Calculated properties

We ran r2SCAN on an In atom (bonded to 6 O; 2.77 Å from the defect) at interstitial H (charge +1; as a hydroxyl; nearest metals In at 2.5 Å, In at 2.6 Å, In at 2.8 Å, Ga at 2.8 Å and In at 3.1 Å) in amorphous InGaO_x (In/Ga = 2/1) (remark: such values missed their lab check, which had only other elements; a learned potential made the glass) and found that its C_Q(¹¹⁵In) is 35 MHz and its asymmetry ηQ of the quadrupole coupling tensor is 0.56. When an In atom (bonded to 5 O; 3.48 Å from the defect) at an O vacancy holding one H (charge +1; as H on metal; the missing O was bonded to 1 In and 2 Ga; nearest metals Ga at 1.9 Å, Ga at 2.2 Å, In at 2.8 Å, In at 3.4 Å and In at 3.5 Å) in a-InGaZnO (In:Ga:Zn = 3:1:1) is calculated with r2SCAN (remark: such values missed their lab check, which had only other elements; a learned potential made the glass), the C_Q(¹¹⁵In) is 169 MHz and the asymmetry ηQ of the quadrupole coupling tensor is 0.63. When an In atom (bonded to 5 O; 2.83 Å from the defect) at an O vacancy (charge +2; the missing O was bonded to 3 In and 1 Zn; nearest metals In at 2.3 Å, In at 2.5 Å, In at 2.6 Å, In at 2.8 Å and Zn at 2.9 Å) in amorphous InZnO_x (In/Zn = 2/1) is calculated with HSE06 on r2SCAN geometries (remark: such values missed their lab check, which had only other elements; a learned potential made the glass; includes a lasting rearrangement of the glass), the C_Q(¹¹⁵In) is 176 MHz. We ran HSE06 on r2SCAN geometries on an In atom (bonded to 6 O; 3.94 Å from the defect) at interstitial H (charge +1; as a hydroxyl; nearest metals In at 2.6 Å, In at 2.7 Å, In at 2.7 Å, In at 2.8 Å and In at 2.8 Å) in amorphous InZnO_x (In/Zn = 5/1) (remark: such values missed their lab check, which had only other elements; a learned potential made the glass) and found that its C_Q(¹¹⁵In) is -254 MHz.